Simulation summary

crystal  symmetry  system  functional  density of electronic states g(E) within roughly 0.2 eV on either side of the Fermi level [states/eV per atom]
monoclinic Ti₂Ta₂C₃ (001)  C2/m  slab thickness = 10.4 Å  r2SCAN+SOC  0.460
monoclinic Mg₂Pd₃Zn₄  C2/m  -  optB88-vdW  0.290
La4RuAu  C2/c  (110) surface, 13.9 Å film  r2SCAN+SOC  0.978
Ru3Pt2Ag  Cm  (010) surface, 8.1 Å film  HSE06  0.805